- V_S–Cl pair near the amorphous HfO2/1L WS2 heterointerface, defect depth 1.5 Å from interface 1, host monolayer WS2: HSE06+D3(BJ) (remark: one site in one model; not checked against measurements) binding energy (positive if bound) relative to a free Cl atom (Fermi level at the VBM of monolayer WS2) 4.99 eV, binding energy (positive if bound) relative to a free Cl atom (Fermi level at mid-gap of monolayer WS2) 3.95 eV
- C dangling bond with three Si neighbors and an added Cl atom near the 4H-SiC(0001)/Al2O3 interface, 1.0 Å deep in 4H-SiC, interface 2, C-face (000-1) 4H-SiC/Al2O3: HISS (remark: one site in one model; the site was built around H, so may be tight; a lower structure may be missing; includes a wider rearrangement of the stack; involves a charge that breaks a bond of the interface's own; not checked against measurements) binding energy (positive if bound) relative to a free Cl atom (Fermi level at mid-gap of 4H-SiC) 3.41 eV
- As dangling bond backed by one each of As, Ga and In, with an Cl atom added, near the interface of Al2O3 on As-terminated In0.5Ga0.5As(001), In0.5Ga0.5As side of interface 2 with Al2O3 (lower In0.5Ga0.5As(001) face, As-terminated), distance 1.3 Å: HISS (remark: one site in one model; the site was built around H, so may be tight; a lower structure may be missing; the passivant also bonds to other atoms; a nearby site is lower; a lower state of another sort isn't counted; not checked against measurements) binding energy (positive if bound) relative to a free Cl atom (charge 0 before and after) 2.55 eV, binding energy (positive if bound) relative to a free Cl atom (Fermi level at mid-gap of In0.5Ga0.5As) 2.34 eV
- O vacancy near the Si4O5N2-on-Si(001) interface after Cl addition to the defect, at a depth of 0.3 Å in amorphous Si4O5N2 from interface 1: r2SCAN (remark: one site in one model; its depth differs with its charge; not checked against measurements) binding energy (positive if bound) relative to a free Cl atom (charge 0 before and after) 2.11 eV, binding energy (positive if bound) relative to a free Cl atom (Fermi level at mid-gap of Si) 2.11 eV
- near-interface Ge dangling bond (three O neighbours) with an extra Cl, GeO2 on Ge(001), at a depth of 3.6 Å in amorphous GeO2 from interface 2: HISS (remark: one site in one model; the site was built around H, so may be tight; a lower structure may be missing; not checked against measurements) binding energy (positive if bound) relative to a free Cl atom (Fermi level at the VBM of Ge) 3.41 eV, binding energy (positive if bound) relative to a free Cl atom (Fermi level at the CBM of Ge) 3.50 eV
- N vacancy complexed with Cl near the interface of coherently strained Al0.25Ga0.75N on GaN(0001), at a depth of 1.6 Å in GaN, measured from interface 1 between its Ga face (0001) and Al0.25Ga0.75N: HSE06 (remark: one site in one model; not checked against measurements) binding energy (positive if bound) relative to a free Cl atom (charge +2 before and after) 3.82 eV, binding energy (positive if bound) relative to a free Cl atom (Fermi level at the VBM of GaN) 3.32 eV, binding energy (positive if bound) relative to a free Cl atom (Fermi level at mid-gap of GaN) 2.62 eV, binding energy (positive if bound) relative to a free Cl atom (Fermi level at the CBM of GaN) 0.82 eV